Computed values

With rev-vdW-DF2, we obtain for YZnPTe (R-3m) an E_form of -0.89 eV/atom. With HSE06 hybrid DFT, we obtain for Pt4TaS6Se4 (P3m1) (remark: doubtful: it includes the strain energy of another functional's geometry) an E_form of -0.54 eV/atom.